According to harmonic transition-state theory on RPBE//rev-vdW-DF2, the SiH3CH3* → CH3* + SiH3* step on Si-terminated tetragonal-phase MoSi2(112) at a N(CH3)2 pre-coverage of 4.0 nm⁻² (supercell area of 1.24 nm²) (remark: the barrier may be too low, as DFT didn't follow the whole path; the reactant is unbound in this method, so this means little) has a log10 of the forward rate constant in s⁻¹ (200 °C) of -10.2, a log10 of the forward rate constant in s⁻¹ (300 °C) of -6.1 and a log10 of the forward rate constant in s⁻¹ (400 °C) of -3.3.
At the r2SCAN on r2SCAN+rVV10 geometries level, a C atom (in C6H6N; bonded to H and 2 C; one of 4 alike) of reacted aniline (split into C6H6N (on Si) and H (on N)) on bare (10-10) β-Si3N4 (areal coverage of 0.76 per square nanometer) (remark: other products may be lower) shows a Bader charge of C (ground state) of 0.06 e and a range of the initial-state C 1s shifts over the like atoms (highest less lowest) of 0.59 eV.